Calculated properties

Calculations on an O atom (bonded to 2 In and 2 Zn; 3.98 Å from the defect) at interstitial H (charge -1; as H on metal; nearest metals In at 1.9 Å, In at 1.9 Å, Ga at 3.2 Å, Ga at 3.3 Å and Ga at 3.3 Å) in amorphous multicomponent oxide with In, Ga and Zn cations in a mole ratio of 3:1:1 with r²SCAN (remark: such values missed their lab check; a learned potential made the glass; usually not the lowest form at this charge) yield a quadrupole coupling C_Q of ¹⁷O of 2.74 MHz and a field-gradient asymmetry η of 0.87.